InGaZnO4 (amorphous, quench rate = 270 K/ps), O atom (bonded to 3 In; 2.09 Å from the defect) at an O vacancy holding two H (charge +2; as one H on metal and a hydroxyl; the missing O was bonded to 1 In, 1 Ga and 2 Zn; nearest metals Ga at 1.8 Å, Zn at 2.1 Å, In at 2.3 Å, Zn at 2.5 Å and Zn at 3.3 Å)
functional: HSE06 on r2SCAN geometries
remark: such values missed their lab check; a learned potential made the glass
quadrupole coupling C_Q of ¹⁷O: 4.69 MHz